{"compound": "Al3B3N5P", "space_group": "#8", "method": "HSE06+D3", "lattice constant a [Å]": 14.07, "unit cell dimension b [Å]": 2.940, "length of lattice vector c [Å]": 7.019}
{"compound": "IrAuSn4", "space_group": "P4/mmm", "system": "(101) surface, 7.5 Å film", "method": "PBEsol", "workfunction [eV]": 4.25}
{"compound": "BiInSb2Te6", "space_group": "P1", "system": "neutral Te vacancy (site 3 of 6), 30-atom cell", "method": "HSE06+D3(BJ)", "computed largest Eg near the Fermi energy [eV]": 0.202, "computed energy of the lowest unoccupied state relative to the highest occupied state [eV]": 0.202}
{"compound": "MnSb2Te4", "space_group": "P-1", "system": "In substituting for Mn (site 2 of 2), 1 in 4", "method": "PBEsol", "remark": "not the ground state", "ΔE_sub [eV]": -0.49}
{"compound": "Al2NiRh", "space_group": "#225", "system": "(110) face, 4.1 Å thick film", "method": "PBEsol", "DOS within ~0.2 eV of EF [states/eV per atom]": 0.597}
{"compound": "Ir3RhCo4", "space_group": "R3m", "system": "(11-20) surface, 5.3 Å film", "method": "PBEsol", "E_surf [J m⁻²]": 2.92}
{"compound": "TaRuNiCu", "space_group": "Pmmm", "system": "Fe substituting for Cu, 1 in 8", "method": "PBEsol", "DOS within ~0.4 eV of EF [states/eV per atom]": 0.436, "near-EF spin polarization [%]": -15.84, "total spin moment ms of the cell [Bohr magnetons]": 1.137, "largest local magnetic moment (spin contribution) [Bohr magnetons]": 1.183}
{"compound": "rock-salt zirconium mononitride", "space_group": "#225", "system": "point defect Ta_Zr, 1-in-27 replacement", "method": "r2SCAN", "DOS within ~0.4 eV of EF [states/eV per atom]": 0.318}